Computed values

Formula  Case  Theory  Remark  Result
reduced-density amorphous InGaZnO₄ (ρ = 5.53 g cm⁻³)  Ga atom (bonded to 4 O; 2.48 Å from the defect) at an O vacancy (charge 0; the missing O was bonded to 1 In and 2 Ga; nearest metals Ga at 1.6 Å, In at 1.7 Å, Ga at 2.5 Å, Zn at 3.0 Å and Ga at 3.5 Å)  HSE06 on r²SCAN geometries  such values missed their lab check; a learned potential made the glass  ⁷¹Ga quadrupolar coupling constant C_Q 19.7 MHz
amorphous multicomponent oxide with In, Ga and Zn cations in a mole ratio of 1:3:2  Ga atom (bonded to 4 O at 1.80 to 1.86 Å) (the higher in coupling of 2 such), defect-free, quenched sample 4  LAK on r²SCAN geometries  such values missed their lab check; a learned potential made the glass  ⁷¹Ga quadrupolar coupling constant C_Q 19.8 MHz
amorphous multicomponent oxide with In, Ga and Zn cations in a mole ratio of 2:2:1  Ga atom (bonded to 4 O at 1.81 to 1.88 Å), defect-free, quenched sample 2  r2SCAN  such values missed their lab check; a learned potential made the glass  ⁷¹Ga quadrupolar coupling constant C_Q 11.0 MHz; asymmetry ηQ of the quadrupole coupling tensor 0.63
amorphous-phase Ga₂O₃  Ga atom (neighbours O at 1.83, 1.87 and 1.91 Å; H at 1.54 Å; nearest metal Ga at 3.10 Å; 1.54 Å from the defect) at interstitial H (charge -1; as H on metal; nearest metals Ga at 1.5 Å, Ga at 1.9 Å, Ga at 2.9 Å, Ga at 3.2 Å and Ga at 3.3 Å)  HSE06 on r²SCAN geometries  such values missed their lab check; a learned potential made the glass; usually not the lowest form at this charge  ⁷¹Ga quadrupolar coupling constant C_Q 26.1 MHz; asymmetry ηQ of the quadrupole coupling tensor 0.49
amorphous multicomponent oxide with In, Ga and Zn cations in a mole ratio of 2:1:1  Ga atom (bonded to 5 O; to 4 O without the defect; 3.90 Å from the defect) at an O vacancy (charge 0; the missing O was bonded to 2 In and 1 Ga; nearest metals Ga at 1.6 Å, In at 1.7 Å, In at 2.2 Å, Zn at 3.8 Å and In at 3.9 Å)  HSE06 on r²SCAN geometries  such values missed their lab check; a learned potential made the glass  ⁷¹Ga quadrupolar coupling constant C_Q 26.8 MHz
amorphous multicomponent oxide with In, Ga and Zn cations in a mole ratio of 1:2:1  Ga atom (bonded to 5 O; 3.67 Å from the defect) at an O vacancy holding two H (charge 0; as two H on metals; the missing O was bonded to 3 In; nearest metals In at 2.1 Å, In at 2.1 Å, In at 2.1 Å, Ga at 3.2 Å and Zn at 3.7 Å)  LAK on r²SCAN geometries  such values missed their lab check; a learned potential made the glass  ⁷¹Ga quadrupolar coupling constant C_Q -11.2 MHz